Task: estimate the HISS result for hexagonal AcN [P63mc, no. 186].
Answer: theoretical band gap by HISS 1.25 eV and theoretical excess of the least direct gap over the band gap by HISS 0.71 eV

Q: What does HISS give for chalcopyrite MgSnAs2?
A: The theoretical band gap by HISS is 1.65 eV and the theoretical excess of the least direct gap over the band gap by HISS is 0.00 eV.